Simulation summary

crystal & space group & case & theory & remark & result \\
\hline
La4Rh & I4_1/amd, tetragonal & neutral lanthanum-on-rhodium antisite (LaRh), in the rhodium-rich limit, using a cell of 30 atoms & rev-vdW-DF2 & doubtful: it includes the strain energy of another functional's geometry & formation energy 3.7 eV \\
NbMo6 & R-3m, rhombohedral & - & r²SCAN & - & D(E) averaged from about 0.2 eV below to about 0.2 eV above E_F 0.488 states/eV per atom \\
Ti5C4O(001) slab & Immm, orthorhombic & 15.2 Å thick film & r²SCAN & - & mean nearest-neighbour distance 2.077 Å; film thickness (nucleus to nucleus) 13.65 Å; minimum nearest-neighbour distance 1.996 Å \\
V18Cu2NiP3 & P3, trigonal & - & HSE & - & computed band gap 0.0 eV \\
rock-salt InP & Fm-3m, cubic & tantalum on the indium site (TaIn), on 1 of 16 sublattice sites & r²SCAN & - & D(E) averaged from about 0.4 eV below to about 0.4 eV above E_F 0.348 states/eV per atom \\
ZnInAsSe & R3m, rhombohedral & - & HSE & - & computed band gap 0.9 eV \\
LaV6Sn6 & P6/mmm, hexagonal & - & GGA-PBEsol & - & D(E) averaged from about 0.4 eV below to about 0.4 eV above E_F 0.685 states/eV per atom; G_VRH 86.92 GPa; VRH-averaged elastic modulus E 213.1 GPa; second-order elastic constant C11 240.5 GPa; second-order elastic constant C12 75.89 GPa; second-order elastic constant C13 63.95 GPa \\
TiPtCuAl & F-43m, cubic & neutral interstitial hydrogen (H(i)), 32-atom supercell, elemental reference states & r²SCAN & - & formation energy 0.6 eV \\
Na2PdS2 & Cmc2_1, orthorhombic & oxygen on the sulfur site (OS) (5-fold site), on 1 of 20 sublattice sites & GGA-PBEsol & - & substitutional energy 0.0 eV \\
Cs5CuBi2 & R-3m, rhombohedral & neutral bismuth-on-copper antisite (BiCu), 32-atom host supercell & r²SCAN & doubtful & total spin moment m_s of the cell 2 μB \\
LaAuSTe & R-3m, rhombohedral & nanosheet, thickness of 2 layers & rVV10 & - & D(E) averaged from about 0.2 eV below to about 0.2 eV above E_F 0.035 states/eV per atom \\
GeSi6C(11-20) slab & R3m, rhombohedral & 3.7 Å thick film & MS-PBEl & - & computed band gap 0.7 eV \\
Co9PdB4P2 & P1, triclinic & near configuration & HSE & doubtful: it includes the strain energy of another functional's geometry & binding energy E_b of the defect pair (negative for attraction) -0.141 eV \\
CrSiTe3 & R-3 & B substituting for Si, 1 in 6 & r2SCAN+D3(BJ) & doubtful: the moment doesn't fit the electron count, so bands are partly filled on this k-mesh & total spin moment m_s of the cell 17.88 μB; max. atomic spin moment m_s 3.319 μB \\
PbCd2ZnSe4(010) slab & Cm, monoclinic & 4.2 Å thick film & N12 & - & CBM depth below vacuum 2.8 eV \\
HfTiCu2Ge4 & P4mm, tetragonal & neutral copper-on-titanium antisite (CuTi), 32-atom supercell, elemental reference states & MACE-MPA-0 (machine-learned potential) & - & formation energy 2.6 eV \\
InGeTe3 & P-31m, trigonal & - & HISS & doubtful & harmonic average of the effective mass of holes over crystal directions 0.292 m_0 \\
Ag2Sn3SiAs6 & P1, triclinic & - & SG4 & doubtful: it includes the strain energy of another functional's geometry & energy relative to the composition-weighted average of AgSn2As3 and AgSi2As3 in their Cc forms 5.408 meV per atom \\
CsNa2P & Pmmn & neutral P vacancy, 32-atom cell & BEEF-vdW & - & computed largest eigenvalue gap in the neighborhood of the Fermi level 0.489 eV; computed ε(lowest unoccupied) − ε(highest occupied) 0.000 eV \\
SrRhZn(100) slab & P4/nmm, tetragonal & 9.0 Å thick film & HSE & doubtful & D(E) averaged from about 0.2 eV below to about 0.2 eV above E_F 0.247 states/eV per atom \\
ZrSnS2Se2 & Cc, monoclinic & neutral selenium-site vacancy (VSe) (next to 2 Sn and 1 Zr), 24-atom supercell, elemental reference states & GGA-PBEsol & - & formation energy 0.9 eV \\
LaCuIrGe2 & I-4m2, tetragonal & - & r²SCAN & - & lattice parameter along the a axis 4.224 Å; length of lattice vector c 10.42 Å; theoretical density 9.642 g cm⁻³; mean nearest-neighbour distance 2.630 Å; minimum nearest-neighbour distance 2.470 Å \\
MgCu3Ga2(10-10) slab & P6_3/mmc, hexagonal & 7.2 Å thick film & HSE & doubtful: it includes the strain energy of another functional's geometry & specific surface energy 1.3 J/m² \\
Ca2Ag5Zn2 & P4/mmm, tetragonal & gallium on the zinc site (GaZn), on 1 of 8 sublattice sites & r2SCAN+SOC & - & D(E) averaged from about 0.4 eV below to about 0.4 eV above E_F 0.365 states/eV per atom \\
Mn2FeInN & P4/mmm, tetragonal & neutral manganese-site vacancy (VMn), 30-atom host supercell & HSE & - & D(E) averaged from about 0.4 eV below to about 0.4 eV above E_F 0.289 states/eV per atom; spin polarisation of the electronic states near the Fermi level -17.99 %; total spin moment m_s of the cell 57.19 μB; max. atomic spin moment m_s 3.689 μB \\
FePt2Ga & I4/mmm & (100) surface, 7.8 Å film & HSE & doubtful: the cells may be in different spin or electronic states, so their differences needn't come from the stated change & spin polarisation of the electronic states near the Fermi level -8.08 %; max. atomic spin moment m_s 3.592 μB \\
TiAu2Zn2 & Cmcm, orthorhombic & - & r2SCAN-L & - & D(E) averaged from about 0.2 eV below to about 0.2 eV above E_F 0.418 states/eV per atom \\
Ba9SrCa2 & P4/mmm, tetragonal & neutral calcium-on-barium antisite (CaBa) (site 1 of 4), 24-atom supercell, elemental reference states & BEEF-vdW & doubtful: it includes the strain energy of another functional's geometry & formation energy 0.2 eV \\
MgHf2Ir3 & P4/mmm & - & MACE-MPA-0 (machine-learned potential) & doubtful: it relaxed to a cell whose proportions differ from the given one's by over 8%; without LO-TO splitting & top zone-centre optical mode 350 1/cm \\
PbBAsO5 & P3_1, trigonal & neutral interstitial boron (B(i)), 24-atom host supercell & HSE & doubtful: a hybrid seldom loses a moment, so this one has probably kept a false state from its start & computed largest eigenvalue gap in the neighborhood of the Fermi level 2.339 eV; computed ε(lowest unoccupied) − ε(highest occupied) 0.000 eV; total spin moment m_s of the cell 0.000 μB; max. atomic spin moment m_s 0.000 μB \\
Gd3FeAlS7 & P63 & neutral S vacancy (site 3 of 3), 24-atom cell & r²SCAN & - & total spin moment m_s of the cell 48 μB; max. atomic spin moment m_s 6.991 μB \\
V4AuC2S(11-20) slab & P-6m2, hexagonal & 7.5 Å thick film & HISS & - & workfunction 4.3 eV \\